DFT results

Formula & System & Functional & Remark & Result \\
\hline
W(110) (clean surface) & reaction [C4H7O]* + Mo(cht)(CO)3 → [C4H7O]Mo(cht)(CO)2* + CO (Mo(cht)(CO)3 = tricarbonyl(cycloheptatriene)molybdenum) at a full inhibitor layer of butanal (bound by butanal → C4H7O* + ½ H2; 4.0 per nm²), 1.48 nm² surface unit cell & optB88-vdW//r2SCAN+rVV10 & not checked against measurements; a spectator ligand has slipped on or left its metal; an unconfirmed saddle; the top may be a constrained point on the way into the layer & transition-state energy referenced to the reactants at infinite separation 1.89 eV; E_a from the adsorbed state 2.60 eV \\
amorphous HfO₂ surface bearing 6.7 OH groups per nm² & reaction O-H* + HfCpCl3 → O-HfCl3* + CpH (HfCpCl3 = trichloro(cyclopentadienyl)hafnium) at a full inhibitor layer of aniline (bound by aniline + OH* → C6H6N* + H2O; 4.2 per nm²), 1.19 nm² surface unit cell & optB88-vdW//r2SCAN+rVV10 & not checked against measurements; a surface atom is drawn up, over an unknown barrier; from a constrained structure, not a true saddle; one patch of a glass that a learned potential made; the inhibitors move aside, over an unknown barrier & transition-state energy referenced to the reactants at infinite separation 2.91 eV; E_a from the adsorbed state 3.67 eV; increase in TS energy caused by the inhibitor, relative to the uninhibited surface, each at its best site 4.08 eV \\